Task: estimate the HSE06 result for N₃₂ReSi₁₅ (R3̄, no. 148).
Answer: calculated band gap 2.81 eV

Q: What does G0W0 with spin-orbit coupling give for InO₆ScSnZn (R3, no. 146)?
A: The calculated band gap is 4.38 eV.

Task: estimate the GW (G₀W₀@r2SCAN) result for 9R-SiC (R3m).
Answer: calculated band gap 3.51 eV
Experiment gives SiC (6H) a band gap of 3.0 eV (indirect, approximate).

Q: What does DD-r2SCANH with spin-orbit coupling give for As₆Ge₄HgIn₄Si₅ (Cc, no. 9)?
A: The calculated band gap is 0.83 eV.

Task: estimate the r2SCANh result for Al₂Bi₂O₃Sr₃ (P6₃, no. 173).
Answer: calculated band gap 2.01 eV

Task: estimate the HSE06 result for Mg2CdZnSe4 (I-42m).
Answer: calculated band gap 2.72 eV

Q: What does r²SCAN give for O₇Sn₂Sr₃ (Cmcm, no. 63)?
A: The calculated band gap is 3.14 eV.

Task: estimate the HSE06 result for La₃Se₆Y (R3̄, no. 148).
Answer: calculated band gap 3.24 eV